Computed values

## orthorhombic HgZn$_{4}$S$_{3}$Se$_{2}$ (100) surface [Imm2], 5.9 Å thick
LDA results
electron affinity χ: 4.08 eV

## trigonal HfTaS2Te2 [#156]
TM results
near-Fermi-level density of states (DOS, window half-width ≈ 0.4 eV): 0.450 states/eV per atom

## beta′-MoO$_{3}$, substitutional Au on the Mo site (Au$_\text{Mo}$) (6-fold site), 1 out of 8
r²SCAN results
unit-cell edge length a: 7.346 Å
lattice parameter b: 7.373 Å
c: 10.36 Å
average distance from the impurity site to the 6 nearest atoms: 1.983 Å
relative change in volume per atom: -3.955 %

## monoclinic LuInTeSe [Cm]
GGA-PBEsol results
volume: 29.3 Å³ per atom

## tetragonal Mn$_{2}$CoNi [I$\bar{4}$m2]
GGA-PBEsol results
remark: doubtful
bulk modulus K: 193 GPa

## tetragonal Mn$_{2}$CuCoSe$_{4}$ [P$\bar{4}$2m]
GGA-PBEsol results
remark: doubtful
volume: 21.1 Å³ per atom

## Sr3Zn3Ga [P-1], (001) surface, 14.6 Å film
GGA-PBEsol results
remark: doubtful: the cell's symmetry or starting geometry may have kept it from a lower structure
surface energy per unit area: 0.77 J/m2

## cubic Sc$_{4}$C$_{3}$ [I$\bar{4}$3d], substitutional In on the Sc site (In$_\text{Sc}$), 1 out of 16
HSEsol results
computed largest energy gap near the Fermi level: 0.979 eV
computed energy gap between occupied and unoccupied states: 0.979 eV